Calculated properties

Y3IrZn3 (C2/m) | r²SCAN | principal component of the electric field gradient at the iridium site: -23.3 ×10²¹ V/m² | η of the EFG at Ir: 0.03 | magnitude of e²qQ/h at the Ir site: 460 MHz | highest nuclear quadrupole resonance frequency of iridium: 230 MHz
AuBi (P6₃/mmc), 197Au Mössbauer parameters | r2SCAN+rVV10 | Au Mössbauer ΔEQ: -1.25 mm/s | principal component of the electric field gradient at the gold site: -11.8 ×10²¹ V/m² | η of the EFG at Au: 0.00
BiBrTe/MoTeSe bilayer | r2SCAN+rVV10 with HSE06 band edges (remark: this method failed a lab check: barrier for holes) | valence-band edge of MoTeSe above that of BiBrTe: 0.093 eV
dibarium titanate (P2₁/c), Sm_Ba defect, 4e (0.03, -0.0, 0.3), under optimal growth conditions for forming this defect | r2SCAN with HSE06 band edges | formation energy in the 0 charge state with the Fermi level at the valence band maximum: 1.08 eV
YScPdAu (Amm2) | r²SCAN | magnitude of e²qQ/h at the Au site: 275 MHz | highest nuclear quadrupole resonance frequency of gold: 143 MHz
amorphous Ge₃₇Te₅₅Se₈ | r2SCAN with HSE06's shift (remark: a learned potential made the glass; this method failed a lab check: Tauc gap, between like materials) | theoretical Eg (Tauc): 0.465 eV
Ti4Mn3Fe (P4/mmm) | r²SCAN | elastic tensor component C11: 203 GPa | elastic tensor component C12: 39.5 GPa | elastic tensor component C13: 50.2 GPa | elastic tensor component C33: 208 GPa
Sr₂Ca (Cm) | r²SCAN | density of electronic states at εF: 0.35 per eV per atom
amorphous Sb12Si7Se70.5S10.5 | HSE (remark: a learned potential made the glass; the network and its density may be an artifact of the potential) | theoretical band gap excluding tail states: 2.276 eV
MoCoNi₄ (C2/m) | r2SCAN + SOC | Mo orbital magnetic moment (spin quantization axis along [3 0 4̄]): -0.003 μ_B | Co orbital magnetic moment (spin quantization axis along [3 0 4̄]): 0.077 μ_B
Ba₇LaRh₃ (R3m) | r2SCAN+rVV10 | ρλ along the worst axis: 37.6 ×10⁻¹⁶ Ω m² | charge-current spin polarization Pj: 8 %
CaPtRhO₆ (P3̄1c) | r²SCAN | spin-wave stiffness coefficient: 161 meV Å² | Aex: 1.7 pJ/m
Cu₂Se₃ (Fdd2) | r²SCAN | energy of the lowest-lying plasmon: 18.37 eV | bandwidth of hyperbolic dispersion: 0.00 eV
MnIr₄CuGa₂ (P4/mmm) | r²SCAN | η of the EFG at Mn: 0.38 | principal component of the electric field gradient at the iridium site: 3.39 ×10²¹ V/m² | η of the EFG at Ir: 0.79
orthorhombic ZrGeTe₄(010)/tetragonal PZT 50/50 (100) [perovskite (110)] heterointerface | r2SCAN+rVV10 with HSE06 band edges | valence-band edge of ZrGeTe₄ above that of Pb₂ZrTiO₆: 0.88 eV | conduction-band edge of ZrGeTe₄ above that of Pb₂ZrTiO₆: -1.63 eV
BaPtBi (P6̄m2) | r2SCAN+rVV10 | fraction of daylight transmitted by a 10-nm-thick film: 42 %